## low-density a-InGaZnO4 (ρ = 4.75 g/cm³), interstitial H (charge 0; as H on metal; nearest metals Zn at 1.7 Å, In at 2.6 Å, In at 2.8 Å, In at 3.0 Å and Ga at 3.2 Å)
LAK on r²SCAN geometries results
remark: not checked against measurements; a learned potential made the glass; the structure isn't a minimum in HSE06; this form is never the stable one in HSE06
second-moment width √M_2 of the full In, Ga and H ESR hyperfine envelope: 21.3 mT
standard deviation of the complete electron paramagnetic resonance line shape from hyperfine coupling to all indium, gallium and hydrogen nuclei but the single largest contributor: 11.7 mT
effective fraction of the ~170-atom cell over which the spin is delocalised (participation ratio): 0.034